Calculated properties

dissociative electron attachment to gas-phase P(SH)3 producing P(SH)2⁻ and SH / B2GP-PLYP-D3(BJ)//ωB97X-D3(BJ) (remark: not checked against measurements) / thermochemical threshold energy at 0 K: 0.91 eV
the gas-phase dissociative ionization e⁻ + SiHClBr2 → SiHClBr⁺ + Br + 2 e⁻ / ωB97M-V//ωB97X-D3(BJ) (remark: not checked against measurements) / thermochemical threshold energy at 0 K: 11.52 eV
OsO3 + O⁻ channel of DEA to gaseous OsO4 / r²SCAN-D4//ωB97X-D3(BJ) (remark: not checked against measurements) / thermochemical threshold energy at 0 K: 3.60 eV
the gas-phase dissociative electron attachment e⁻ + AlCl2(dmp) → AlCl(dmp) + Cl⁻, dmp: 3-dimethylaminopropyl / PBE0-D3(BJ)//ωB97X-D3(BJ) (remark: not checked against measurements) / thermochemical threshold energy at 0 K: 1.78 eV
gas-phase dissociative ionization e⁻ + GeEt3Cl → GeEt3 + Cl⁺ + 2 e⁻ / PBE0-D3(BJ)//ωB97X-D3(BJ) (remark: not checked against measurements) / thermochemical threshold energy at 0 K: 17.46 eV
the gas-phase ion-pair formation e⁻ + LuH → Lu⁺ + H⁻ + e⁻ / PBE0-D3(BJ)//ωB97X-D3(BJ) (remark: not checked against measurements) / thermochemical threshold energy at 0 K: 7.92 eV
gas-phase dissociative electron attachment e⁻ + OtBu → tBu⁻ + O, parent molecule: tert-butoxyl radical / B2GP-PLYP-D3(BJ)//ωB97X-D3(BJ) (remark: not checked against measurements) / thermochemical threshold energy at 0 K: 3.93 eV
gas-phase dissociative ionization e⁻ + TiCp(NH2) → Ti(NH2) + Cp⁺ + 2 e⁻ / PBE0-D3(BJ)//ωB97X-D3(BJ) (remark: not checked against measurements) / thermochemical threshold energy at 0 K: 12.54 eV
gas-phase dissociative electron attachment e⁻ + Nb(NtBu)H2 → Nb(NtBu)H + H⁻ / B2GP-PLYP-D3(BJ)//ωB97X-D3(BJ) (remark: not checked against measurements) / thermochemical threshold energy at 0 K: 2.44 eV
the gas-phase dissociative electron attachment e⁻ + HfCl3(NCO) → HfCl3⁻ + NCO / PBE0-D3(BJ)//ωB97X-D3(BJ) (remark: not checked against measurements) / thermochemical threshold energy at 0 K: 4.21 eV
gas-phase dissociative electron attachment e⁻ + Mo(NtBu)2(OH) → Mo(NtBu)(OH)⁻ + NtBu / ωB97M-V//ωB97X-D3(BJ) (remark: not checked against measurements) / thermochemical threshold energy at 0 K: 3.38 eV
gas-phase dissociative electron attachment e⁻ + SiCpF2 → SiF2 + Cp⁻ / CCSD(T)//ωB97X-D3(BJ) (remark: not checked against measurements) / thermochemical threshold energy at 0 K: -0.79 eV
the gas-phase ion-pair formation e⁻ + CoMe → Co⁺ + CH3⁻ + e⁻ / PBE0-D3(BJ)//ωB97X-D3(BJ) (remark: not checked against measurements; the double hybrid and the other functionals disagree) / thermochemical threshold energy at 0 K: 10.04 eV
gas-phase dissociative electron attachment e⁻ + AsH2(NEtMe) → AsH2 + NEtMe⁻ / r²SCAN-D4//ωB97X-D3(BJ) (remark: not checked against measurements) / thermochemical threshold energy at 0 K: 1.48 eV
gas-phase dissociative ionization e⁻ + AlH2(NEt2) → AlH(NEt2) + H⁺ + 2 e⁻ / PBE0-D3(BJ)//ωB97X-D3(BJ) (remark: not checked against measurements) / thermochemical threshold energy at 0 K: 17.05 eV
gas-phase electron-impact ion-pair formation SnH2Cl + e⁻ → SnH2⁺ (weakly bound complex) + Cl⁻ + e⁻ / ωB97M-V//ωB97X-D3(BJ) (remark: not checked against measurements) / thermochemical threshold energy at 0 K: 6.98 eV